DFT results

Within r²SCAN, a (11-20) slab of MgCdSSe in P3m1 (t_film = 6.2 Å) is found to have a calculated Eg of 2.8 eV.